Computed values

According to r2SCAN+rVV10, monoclinic LuHBr2 [P21/m] has a calculated band-gap energy of 3.67 eV.

According to DFT-HSE06, KTaO3 [Pm-3m] has a calculated band-gap energy of 3.59 eV. When it is measured, the band gap is 3.62 eV (perovskite, cubic, 286 K, second of two analyses, Faraday effect).